First-principles data

r2SCAN+rVV10 run on S-adsorbed Al(100) (θ = 12.6 S/nm², initially adsorbate-free surface), 1.27 nm² slab cell (remark: a rebuilt layer, which a real surface needn't reach; this method missed its lab check on level shifts) finished: electron work function = 5.20 eV, ΔΦ relative to the unmodified surface = 0.78 eV
r2SCAN+rVV10 run on initially bare Pd(111), after adsorbing 1.3 Br per nm², 0.79 nm² cell (remark: its electronic state is in doubt; r2SCAN+rVV10's magnetism here may be an artefact; this method missed its lab check on level shifts) finished: electron work function = 5.26 eV, ΔΦ relative to the unmodified surface = 0.00 eV
r2SCAN+rVV10 run on initially bare Mo(100), after adsorbing 5.1 H per nm², 0.79 nm² cell (remark: a rebuilt layer, which a real surface needn't reach; r2SCAN+rVV10's magnetism here may be an artefact; this method missed its lab check on level shifts) finished: electron work function = 4.53 eV, ΔΦ relative to the unmodified surface = 0.38 eV
RPBE on rescaled r2SCAN geometries run on TaSi2 [P6222], free-standing 0.87 nm diameter [0001] nanowire, 27 atoms per repeat, as Ta9Si18 (remark: this method missed its lab check on elements' work functions; partly reconstructed from the ideal cut) finished: Φ = 4.26 eV
RPBE//r2SCAN+rVV10 run on I-adsorbed Nb(110) (θ = 1.1 I/nm², initially adsorbate-free surface), 0.92 nm² slab cell (remark: r2SCAN+rVV10 missed its lab check on level shifts) finished: electron work function = 4.15 eV, ΔΦ relative to the unmodified surface = -0.24 eV
rev-vdW-DF2//r2SCAN+rVV10 run on N-adsorbed NiSi(010) (14.2 atoms/nm² on the bare surface, Pnma setting with b shortest), 1.13 nm² slab cell (remark: a rebuilt layer, which a real surface needn't reach; the starting surface has a lower form) finished: electron work function = 5.25 eV, ΔΦ relative to the unmodified surface = 0.38 eV
rev-vdW-DF2 run on adlayer of chd on Al/Ru-terminated RuAl(110), 1.77 nm² cell, chd: 1,3-cyclohexadiene finished: surface work function at 0.6 adsorbates/nm² = 4.50 eV, average Bader charge per adsorbate at a coverage of 0.6 nm⁻² = -0.43 e, surface work function at 1.1 adsorbates/nm² = 4.20 eV, average Bader charge per adsorbate at a coverage of 1.1 nm⁻² = -0.47 e, surface work function at 1.7 adsorbates/nm² = 3.93 eV, average Bader charge per adsorbate at a coverage of 1.7 nm⁻² = -0.49 e
r2SCAN+rVV10 run on O-adsorbed Rh(111) (θ = 5.4 O/nm², initially adsorbate-free surface), 0.75 nm² slab cell (remark: r2SCAN+rVV10's magnetism here may be an artefact; this method missed its lab check on level shifts) finished: electron work function = 5.96 eV, ΔΦ relative to the unmodified surface = 0.72 eV
rev-vdW-DF2 run on Al(CH3) overlayer on the Al/Cu-terminated η2-CuAl(001) surface, indexed with b < c < a, slab cell with a surface area of 1.23 nm² finished: surface work function at 8.9 adsorbates/nm² = 4.46 eV, average Bader charge per adsorbate at a coverage of 8.9 nm⁻² = 0.31 e, surface work function at 9.7 adsorbates/nm² = 4.37 eV, average Bader charge per adsorbate at a coverage of 9.7 nm⁻² = 0.33 e, surface work function at 10.6 adsorbates/nm² = 4.29 eV, average Bader charge per adsorbate at a coverage of 10.6 nm⁻² = 0.31 e
PBEsol on rescaled r2SCAN geometries run on orthorhombic AlCu3 [No. 59], free-standing [001] NW (diameter 0.98 nm), with a the shorter of a and b, 28 atoms per period, composition Al7Cu21 (remark: this method missed its lab check on elements' work functions) finished: Φ = 4.50 eV
rev-vdW-DF2//r2SCAN+rVV10 run on initially bare Si-Co-Si-trilayer-terminated CoSi2(111) after adsorption of 8.2 Cl per nm², 1.10 nm² slab cell finished: electron work function = 5.88 eV, ΔΦ relative to the unmodified surface = 0.58 eV
PBEsol on rescaled r2SCAN geometries run on cubic Al2Au [No. 225], freestanding 0.69-nm-thick (111)-oriented thin film, atomic layers: 6, termination: Al on Au (both surfaces), as-cut outer layer spacing: 0.87 Å (remark: this method missed its lab check on elements' work functions) finished: Φ = 4.40 eV